When Sb substituting for Te in In3GaTeSe3 (P3m1) (1 in 4) is calculated with PBEsol+D3 (remark: doubtful: the moment doesn't fit the electron count, so bands are partly filled on this k-mesh), the total spin magnetic moment of the cell is 0.575 Bohr magnetons and the largest local magnetic moment (spin contribution) is 0.234 Bohr magnetons.
We ran GGA-PBEsol on Si replacing P (SiP) in wurtzite AlP (1-in-18 replacement) (remark: doubtful) and found that its total spin magnetic moment of the cell is 0.499 Bohr magnetons and its largest local magnetic moment (spin contribution) is 0.072 Bohr magnetons.
When Si4O7N (P1) (close pair) is calculated with GGA-PBE, the total spin magnetic moment of the cell is 2 Bohr magnetons, the largest local magnetic moment (spin contribution) is 0.573 Bohr magnetons and the binding energy E<sub>b</sub> of the defect pair (negative for attraction) is -0.271 eV.
When Cd substituting for Tl in Pt2TlS3 (P-3m1) (1 in 6) is calculated with GGA-PBE (remark: doubtful), the total spin magnetic moment of the cell is 0.494 Bohr magnetons and the largest local magnetic moment (spin contribution) is 0.050 Bohr magnetons.
When In replacing Si (InSi) in beta-SiC (1-in-16 replacement) is calculated with LAK (remark: doubtful), the total spin magnetic moment of the cell is 0.344 Bohr magnetons and the largest local magnetic moment (spin contribution) is 0.030 Bohr magnetons.
We ran GGA-PBEsol on Fe replacing Mn (FeMn) in tetragonal SrMnSbF (P4/nmm) (1-in-8 replacement) and found that its total spin magnetic moment of the cell is 0.999 Bohr magnetons and its largest local magnetic moment (spin contribution) is 3.465 Bohr magnetons.
When Ti replacing In (TiIn) (site 1 of 2) in tetragonal AgCuIn<sub>2</sub>Te<sub>4</sub> (I-4) (1-in-8 replacement) is calculated with GGA-PBE, the total spin magnetic moment of the cell is 0.937 Bohr magnetons and the largest local magnetic moment (spin contribution) is 1.061 Bohr magnetons.
When In replacing Ge (InGe) in cubic Ge<sub>3</sub>N<sub>4</sub> (I-43d) (1-in-12 replacement) is calculated with GGA-PBE, the total spin magnetic moment of the cell is 1 Bohr magnetons and the largest local magnetic moment (spin contribution) is 0.075 Bohr magnetons.